Simulation summary

trigonal InAlAsSb (11-20) [P3m1, no. 156] (10.8 Å film) was studied in DFT-PBEsol, where its surface energy γ equals 0.52 J/m².

In the lab, ZrO2 (phase not stated) shows a mean surface energy of 0.6 J/m². polar orthorhombic ZrO<sub>2</sub> (100) (8.0 Å film) was studied in DFT (LDA) (remark: doubtful), where its surface energy γ equals 1.67 J/m².

alpha-Ga<sub>2</sub>O<sub>3</sub> (0001) (6.8 Å film) was studied in PBE+D3(BJ) (remark: doubtful: it includes the strain energy of another functional's geometry), where its surface energy γ equals 1.42 J/m².

orthorhombic NiGe (001) (11.7 Å film) was studied in DFT-PBEsol (remark: doubtful: it includes the strain energy of another functional's geometry), where its surface energy γ equals 1.78 J/m².

The (010) surface of IrPtSi2 [P21/m] (3.6 Å film) was studied in DFT-PBE, where its surface energy γ equals 1.46 J/m².

Within MACE-MPA-0 (machine-learned potential), hexagonal NaNbS<sub>2</sub> (10-10) [P6<sub>3</sub>/mmc, no. 194] (8.9 Å film) is found to have a surface energy γ of 0.94 J/m².

Within DFT-PBE, monoclinic Zr<sub>4</sub>TiC<sub>5</sub> (100) [C2/m, no. 12] (4.7 Å film) is found to have a surface energy γ of 3.76 J/m².

Within PET-MAD-S 1.6 (machine-learned potential), monoclinic PtPdTe<sub>4</sub> (010) [C2/m, no. 12] (6.1 Å film) is found to have a surface energy γ of 0.62 J/m².

rhombohedral In<sub>2</sub>Ga<sub>3</sub>As<sub>5</sub> (11-20) [R3m, no. 160] (6.2 Å film) was studied in DFT (LDA) (remark: doubtful: it includes the strain energy of another functional's geometry), where its surface energy γ equals 0.72 J/m².

Within DFT-r2SCAN, the (100) surface of CdSnO3 [C2/m] (5.8 Å film) (remark: doubtful: it includes the strain energy of another functional's geometry) is found to have a surface energy γ of 0.89 J/m².

The (001) surface of rock-salt RbF [Fm-3m] (23.0 Å film) was studied in DFT-PBE, where its surface energy γ equals 0.15 J/m².

rhombohedral HfSiC<sub>2</sub> (11-20) [R3m, no. 160] (9.8 Å film) was studied in DFT-PBE (remark: doubtful: it includes the strain energy of another functional's geometry), where its surface energy γ equals 1.37 J/m².